underdense amorphous InGaZnO4 of density 5.53 g/cm³, Zn atom (bonded to 4 O at 1.92 to 2.03 Å), sample 3, generated by quenching, no defect introduced
functional: r²SCAN
remark: such values missed their lab check; a learned potential made the glass; the sign means little, as η is near 1
quadrupole coupling C_Q of ⁶⁷Zn: -14.8 MHz
field-gradient asymmetry η: 0.91